Crystal	Space group	Theory	Remark	Orientationally averaged electronic relative permittivity εr,∞	n_avg (long-wavelength limit, mean over directions)
trigonal Cs2CeI6	P-3m1, trigonal	SG4	doubtful	4.743	2.178
orthorhombic CsMg2Cd2As3	Pmmm, orthorhombic	DFT-PBEsol	doubtful	10.74	3.277
tetragonal Ba2ZrPbO6	P4/mmm, tetragonal	DFT-PBEsol	doubtful	5.646	2.376
monoclinic AgAuSnO2	C2/c, monoclinic	DFT-PBEsol	doubtful	10.35	3.216